Task: estimate the DFT (PBEsol) result for the point defect Sn_V (site 6 of 6) in trigonal V2MgO4 (#156) (1 of 12 replaced).
Answer: substitutional energy 1.86 eV

Task: estimate the DFT (LDA) result for the point defect Pd_Cu in tetragonal Cu2V3 (#139) (1 of 10 replaced) (remark: doubtful: it includes the strain energy of another functional's geometry).
Answer: substitutional energy -0.69 eV

Task: estimate the MACE-MPA-0 (machine-learned potential) result for Cu substituting for Rh in MgZrRh (Pnma) (1 in 8).
Answer: substitutional energy 1.28 eV

Q: What does DFT (PBEsol) give for the point defect Br_P (next to 3 Hf and 3 Zr) in trigonal ordered Hf0.25Zr0.75Sb0.5P0.5 (#156) (1 of 8 replaced)?
A: The substitutional energy is 2.56 eV.

Task: estimate the hybrid DFT (HSE06) result for the point defect Pt_Ti in L12 Pd3Ti (1 of 8 replaced) (remark: doubtful: it includes the strain energy of another functional's geometry).
Answer: substitutional energy 2.21 eV

Task: estimate the r2SCAN+D3(BJ) result for the point defect Zn_In (next to 1 In and 3 S) in trigonal ordered In0.5Ga0.5S0.25Se0.75 (#156) (1 of 8 replaced) (remark: doubtful).
Answer: substitutional energy 0.68 eV

Q: What does r2SCAN+SOC give for the point defect Zn_Rh (12-fold site) in hexagonal Al5Rh2 (#194) (1 of 8 replaced)?
A: The substitutional energy is 3.54 eV.

Q: What does DFT (r2SCAN) give for the point defect Hg_Na in cubic HfAg3NaS4 (#215) (1 of 4 replaced)?
A: The substitutional energy is 3.31 eV.

Q: What does DFT (r2SCAN) give for the point defect Cs_K in tetragonal RuKO4 (#88) (1 of 4 replaced)?
A: The substitutional energy is 0.14 eV.

Q: What does hybrid DFT (HSE06) give for Ga substituting for Hg in KHgC2N2I (Cmcm) (1 in 6) (remark: doubtful: it includes the strain energy of another functional's geometry)?
A: The substitutional energy is 0.79 eV.

Task: estimate the MS0 result for F substituting for O in NaBa2O6I (I4/mmm) (1 in 18) (remark: doubtful: it includes the strain energy of another functional's geometry).
Answer: substitutional energy -0.46 eV

Q: What does hybrid DFT (HSE06) give for the point defect O_N (site 2 of 3) in hexagonal VNb4N5 (#187) (1 of 20 replaced)?
A: The substitutional energy is -1.05 eV.

Task: estimate the DFT (PBEsol) result for Sb substituting for Hg (site 3 of 3) in BeHg3S4 (P1) (1 in 12) (remark: doubtful: it relaxed to a cell whose proportions differ from the given one's by over 8%).
Answer: substitutional energy 1.21 eV

Task: estimate the DFT (PBEsol) result for Pb substituting for Si in BaScSi (P4/nmm) (1 in 8).
Answer: substitutional energy 0.23 eV

Task: estimate the WC result for the point defect Pb_Ti in ilmenite-type TiZnO3 (#148) (1 of 8 replaced) (remark: doubtful: it includes the strain energy of another functional's geometry).
Answer: substitutional energy 7.40 eV

Task: estimate the BLYP result for the point defect Sc_Ta in triclinic MoTaZr2C4 (#1) (1 of 4 replaced) (remark: doubtful: it includes the strain energy of another functional's geometry).
Answer: substitutional energy -0.65 eV

Q: What does DFT (r2SCAN) give for the point defect Si_Ge (9-fold site) in monoclinic Au2Sr2Ge3 (#11) (1 of 12 replaced)?
A: The substitutional energy is 0.18 eV.

Q: What does PET-MAD-S 1.6 (machine-learned potential) give for the point defect Hg_Zn (site 1 of 2) in orthorhombic ordered Mg0.5Zn0.5O (#51) (1 of 8 replaced)?
A: The substitutional energy is 3.88 eV.

Q: What does optB88-vdW give for Sb substituting for Te in HfSTe (P-3m1) (1 in 8) (remark: doubtful: it includes the strain energy of another functional's geometry)?
A: The substitutional energy is 1.33 eV.

Task: estimate the WC result for the point defect Ta_Ti in tetragonal Pt9Ti2Zr (#123) (1 of 4 replaced) (remark: doubtful: it includes the strain energy of another functional's geometry).
Answer: substitutional energy 1.12 eV

Task: estimate the SevenNet-l3i5 (machine-learned potential) result for the point defect Ni_Co (4-fold site) in hexagonal Co6FeP4 (#187) (1 of 18 replaced) (remark: not the ground state).
Answer: substitutional energy 0.04 eV

Q: What does DFT (LDA) give for the point defect Ga_Al (site 1 of 2) in hexagonal AlCoTi (#194) (1 of 12 replaced) (remark: doubtful: it includes the strain energy of another functional's geometry)?
A: The substitutional energy is 0.07 eV.

Q: What does DFT (r2SCAN) give for the point defect B_Ga (site 2 of 2) in trigonal Al2GaP3 (#156) (1 of 8 replaced)?
A: The substitutional energy is 1.61 eV.

Q: What does r2SCAN+D3(BJ) give for Br substituting for At in Fr2LiYAt6 (I4/mmm) (1 in 18)?
A: The substitutional energy is -0.91 eV.